DFT-HSE06 gives the (100) surface of MoPtNi2 (I4/mmm) (9.3 Å film) (remark: doubtful: it includes the strain energy of another functional's geometry) a surface energy of 2.64 J/m². DFT-PBEsol predicts that the (010) surface plane of Al3PAs2 (Imm2) (6.0 Å film) has a surface energy of 0.88 J/m². DFT-r2SCAN predicts that the (100) surface plane of AlAgMg2Se4 (I-42m) (11.9 Å film) has a surface energy of 0.77 J/m². DFT-PBEsol predicts that the (101) surface plane of CuNi2 (I41/amd) (10.3 Å film) has a surface energy of 2.53 J/m². DFT-r2SCAN gives the (110) surface plane of Al3Ir (Pnma) (7.8 Å film) (remark: doubtful) a surface energy of 1.49 J/m². DFT-HSE06 gives the (100) surface plane of Ag2SrGeSi (I4mm) (6.6 Å film) (remark: doubtful: it includes the strain energy of another functional's geometry) a surface energy of 0.96 J/m². r²SCAN+SOC predicts that the (010) surface plane of SnPb3S4 (C2/m) (10.4 Å film) (remark: doubtful: it includes the strain energy of another functional's geometry) has a surface energy of 0.44 J/m². DFT-PBEsol predicts that the (11-20) surface plane of Ni2PdCo (P-6m2) (3.8 Å film) has a surface energy of 2.36 J/m². vdW-DF3-opt1 predicts that the (0001) surface of TaZn3 (P63/mmc) (11.1 Å film) (remark: doubtful: it includes the strain energy of another functional's geometry) has a surface energy of 2.05 J/m². DFT (LDA) predicts that the (010) surface plane of BiIn2Au3 (Cmcm) (3.8 Å film) (remark: doubtful: it includes the strain energy of another functional's geometry) has a surface energy of 0.83 J/m². DFT-r2SCAN gives the (100) surface of CaIn3Bi2 (C2/c) (10.6 Å film) a surface energy of 0.46 J/m². DFT (LDA) predicts that the (11-20) surface plane of GaHgSbTe (R3m) (11.1 Å film) (remark: doubtful: it includes the strain energy of another functional's geometry) has a surface energy of 0.40 J/m². DFT-PBEsol predicts that the (11-20) surface plane of WTi6O12 (R-3) (9.0 Å film) has a surface energy of 0.99 J/m². DFT-HSE06 predicts that the (101) surface plane of Pd2Pt3Fe5 (P4/mmm) (10.6 Å film) (remark: doubtful: it includes the strain energy of another functional's geometry) has a surface energy of 1.81 J/m². DFT-PBEsol gives the (100) surface plane of Cu2MoTi5 (I4/mmm) (6.7 Å film) a surface energy of 2.11 J/m². DFT-r2SCAN gives the (100) surface plane of ordered CdS0.4Te0.6 (Imm2) (4.4 Å film) a surface energy of 0.26 J/m².